crystal, space group, case, functional, remark, result
ScTiC2, "R-3m, no. 166", "Hf-on-Sc substitution (Hf_Sc), 25% Hf", r2SCAN, -, density of states within about 0.4 eV of the Fermi energy 0.336 states/eV per atom
Be4Te3Se, "P-43m, no. 215", -, PBEsol, -, ρ 4.992 g/cm³; average nearest-neighbor distance ⟨dNN⟩ 2.328 Å; unit-cell parameter a 5.491 Å; mean interatomic distance between tellurium and its 4 nearest neighbouring atoms 2.414 Å; mean interatomic distance between selenium and its 4 nearest neighbouring atoms 2.276 Å
KLaZrTiO6, "I-4, no. 82", -, r2SCAN, -, formation energy -3.43 eV per atom
AgCu2Sn, -, "slab model of the (100) surface, about 9 Å thick (on the ordered crystal's own axes), with In for the outermost Sn", PBEsol, -, vacuum work function 4.65 eV
(100) TiCrSi2 surface, "Imm2, no. 44", 8.9 Å film, PBEsol, doubtful, density of states within about 0.2 eV of the Fermi energy 0.691 states/eV per atom
Ge2S3Se, -, two-dimensional (2D) nanosheet, r2SCAN, -, computed largest spacing between adjacent energy levels near the Fermi level 0.527 eV; computed E_gap (HOMO-LUMO) 0.527 eV
InFe3O4Cl4, -, two-dimensional (2D) nanosheet, RPBE, not the ground state; doubtful, density of states within about 0.4 eV of the Fermi energy 0.390 states/eV per atom; spin polarization P close to the Fermi level -51.04 %
(110) zinc-blende InBi surface, -, 12.1 Å film, PBEsol, doubtful: it includes the strain energy of another functional's geometry, surface energy 0.33 J/m^2